regular In–O bond near the Al2O3/cation-terminated In0.5Ga0.5As(001) interface, 0.5 Å into the amorphous Al2O3 from interface 1, the upper cation-terminated (001) face of In0.5Ga0.5As against Al2O3, total charge 0, reaction: among the atoms of In-O + H2, a step that breaks As-In, As-In, Ga-O, In-O and H-H and forms In-O, In-O, Ga-H and O-H | RPBE (remark: one path at one site in one model; a more direct path may be much lower; not checked against measurements) | transition-state energy, ETS, with the bare neutral site and H2 in the gas phase as the energy zero 1.35 eV